DFT results

Li₂AlBSe₄ (space group I-4) was studied in HSE, where its me* equals 0.41 m₀.

CdZn4S2Se3 (space group Imm2) (-3% biaxial strain in the (100) plane, other dimensions held) was studied in PBEsol+D3(BJ), where its me* equals 0.14 m₀.